Simulation summary

LDA gives a 2D sheet of TlGeF₂Br [P2₁/m, No. 11] (1 monolayer) an ionisation energy of 5.98 eV.
HSE06 predicts that the (001) surface of LiPoO2Br [P21/m] (7.2 Å film) has an ionisation energy of 6.55 eV.
HSE03 predicts that the (11-20) surface of BeZn3S2Se2 [R3m] (9.5 Å film) has an ionisation energy of 6.41 eV.
HSE06 gives the ordered CuIn₀.₅Al₀.₅Te₂ (100) surface [I4̄, No. 82] (thickness t = 9.1 Å) an ionisation energy of 5.22 eV.